DFT results

formula  space group  method  result
SrPt(BO3)2  R-3  r²SCAN shifted to the HSE06 gap  n(0) 1.97; high-frequency dielectric constant 3.90; index of refraction n for 589 nm light 2.03; double refraction at long wavelengths 0.187; birefringence (λ = 589 nm) 0.219; νd 23
Li2MnSnBr6  R3  r²SCAN+U+rVV10 shifted to the HSE06 gap  n(0) 2.08; high-frequency dielectric constant 4.34; index of refraction n for 589 nm light 2.18; double refraction at long wavelengths 0.011; birefringence (λ = 589 nm) 0.009; νd 15
Rb2Ni2PoO6  C2/m  r²SCAN+U shifted to the HSE06 gap  n(0) 1.96; high-frequency dielectric constant 3.84; index of refraction n for 589 nm light 2.03; double refraction at long wavelengths 0.159; birefringence (λ = 589 nm) 0.188; direct absorption edge (α = 1 μm⁻¹) 3.13 eV
RbSrHgBi  F-43m  r²SCAN shifted to the HSE06 gap with spin–orbit coupling  n(0) 4.57; high-frequency dielectric constant 20.9; index of refraction n for 589 nm light 2.14; direct absorption edge (α = 1 μm⁻¹) 0.67 eV; computed absorption onset relative to the band gap 0.00 eV; direct absorption edge (α = 10 μm⁻¹) 0.94 eV
Ca2MgBi2  Cmc2_1  r²SCAN shifted to the HSE06 gap with spin–orbit coupling  n(0) 3.47; high-frequency dielectric constant 12.0; index of refraction n for 589 nm light 4.28; double refraction at long wavelengths 0.101; birefringence (λ = 589 nm) 0.018; direct absorption edge (α = 1 μm⁻¹) 0.86 eV
YAlTiO5  Pbam  r²SCAN shifted to the HSE06 gap  n(0) 1.99; high-frequency dielectric constant 3.95; index of refraction n for 589 nm light 2.03; double refraction at long wavelengths 0.050; birefringence (λ = 589 nm) 0.057; νd 38
C14H12CoN8  P-1  r²SCAN+rVV10 shifted to the HSE06 gap  n(0) 1.91; high-frequency dielectric constant 3.65; index of refraction n for 589 nm light 1.98; double refraction at long wavelengths 0.529; birefringence (λ = 589 nm) 0.591; νd 16
CdS2O3·2H2O  P21/c  r²SCAN+rVV10 shifted to the HSE06 gap  n(0) 1.77; high-frequency dielectric constant 3.15; index of refraction n for 589 nm light 1.80; double refraction at long wavelengths 0.088; birefringence (λ = 589 nm) 0.098; νd 37
RbPSe6  Pca2_1  r²SCAN+rVV10 shifted to the HSE06 gap  n(0) 2.65; high-frequency dielectric constant 7.00; index of refraction n for 589 nm light 2.99; double refraction at long wavelengths 0.270; birefringence (λ = 589 nm) 0.396; direct absorption edge (α = 1 μm⁻¹) 2.71 eV
C8H8CdN6S2  P2_1/c  r²SCAN+rVV10 shifted to the HSE06 gap  n(0) 1.81; high-frequency dielectric constant 3.29; index of refraction n for 589 nm light 1.86; double refraction at long wavelengths 0.290; birefringence (λ = 589 nm) 0.319; νd 29
YVCo2Sb2  Pmn2_1  r²SCAN shifted to the HSE06 gap  n(0) 4.33; high-frequency dielectric constant 18.8; index of refraction n for 589 nm light 5.90; double refraction at long wavelengths 0.180; birefringence (λ = 589 nm) 0.681; direct absorption edge (α = 1 μm⁻¹) 1.43 eV
Ni2FeTaO6  R3  r²SCAN+U shifted to the HSE06 gap  n(0) 2.20; high-frequency dielectric constant 4.84; index of refraction n for 589 nm light 2.28; double refraction at long wavelengths 0.050; birefringence (λ = 589 nm) 0.055; νd 19
TiVO4  C2  r²SCAN+U shifted to the HSE06 gap  n(0) 2.36; high-frequency dielectric constant 5.59; index of refraction n for 589 nm light 2.61; double refraction at long wavelengths 0.194; birefringence (λ = 589 nm) 0.452; direct absorption edge (α = 1 μm⁻¹) 2.12 eV
NH4SmHP3O10  P-1  r²SCAN+rVV10 shifted to the HSE06 gap  n(0) 1.61; high-frequency dielectric constant 2.60; index of refraction n for 589 nm light 1.62; double refraction at long wavelengths 0.016; birefringence (λ = 589 nm) 0.017; νd 80
C6H14N4  C2/c  r²SCAN+rVV10 shifted to the HSE06 gap  n(0) 1.69; high-frequency dielectric constant 2.87; index of refraction n for 589 nm light 1.74; double refraction at long wavelengths 0.311; birefringence (λ = 589 nm) 0.381; νd 19
ZrTeS4  C2/m  r²SCAN+rVV10 shifted to the HSE06 gap  n(0) 3.47; high-frequency dielectric constant 12.0; index of refraction n for 589 nm light 4.62; double refraction at long wavelengths 1.006; birefringence (λ = 589 nm) 1.920; direct absorption edge (α = 1 μm⁻¹) 1.63 eV
ordered Cs0.25Rb0.75Au  R-3m  r²SCAN shifted to the HSE06 gap  n(0) 2.51; high-frequency dielectric constant 6.28; index of refraction n for 589 nm light 3.27; double refraction at long wavelengths 0.002; birefringence (λ = 589 nm) 0.002; direct absorption edge (α = 1 μm⁻¹) 1.82 eV
K2SnF6 (potassium hexafluorostannate(IV))  P4_2/mnm  r²SCAN shifted to the HSE06 gap  n(0) 1.36; high-frequency dielectric constant 1.85; index of refraction n for 589 nm light 1.36; double refraction at long wavelengths 0.010; birefringence (λ = 589 nm) 0.010; νd 94
NaCuNpTe3  Cmcm  r²SCAN+rVV10 shifted to the HSE06 gap  n(0) 3.08; high-frequency dielectric constant 9.48; index of refraction n for 589 nm light 3.13; double refraction at long wavelengths 0.355; birefringence (λ = 589 nm) 0.483; direct absorption edge (α = 1 μm⁻¹) 1.43 eV
CdFeCr4S8  F-43m  r²SCAN shifted to the HSE06 gap  n(0) 2.74; high-frequency dielectric constant 7.52; index of refraction n for 589 nm light 3.36; direct absorption edge (α = 1 μm⁻¹) 2.06 eV; computed absorption onset relative to the band gap 0.24 eV; direct absorption edge (α = 10 μm⁻¹) 2.21 eV
CaGeO3 (calcium metagermanate)  R-3  r²SCAN shifted to the HSE06 gap  n(0) 1.84; high-frequency dielectric constant 3.38; index of refraction n for 589 nm light 1.86; double refraction at long wavelengths 0.027; birefringence (λ = 589 nm) 0.029; νd 53
ThH2Cl2  R-3m  r²SCAN+rVV10 shifted to the HSE06 gap  n(0) 2.07; high-frequency dielectric constant 4.30; index of refraction n for 589 nm light 2.14; double refraction at long wavelengths 0.156; birefringence (λ = 589 nm) 0.176; νd 23
Pd2PoO4  I4_1/a  r²SCAN shifted to the HSE06 gap  n(0) 3.03; high-frequency dielectric constant 9.15; index of refraction n for 589 nm light 3.49; double refraction at long wavelengths 0.002; birefringence (λ = 589 nm) 0.207; direct absorption edge (α = 1 μm⁻¹) 1.63 eV
HfZrON2  I4mm  r²SCAN shifted to the HSE06 gap  n(0) 2.21; high-frequency dielectric constant 4.89; index of refraction n for 589 nm light 2.31; double refraction at long wavelengths 0.252; birefringence (λ = 589 nm) 0.334; νd 14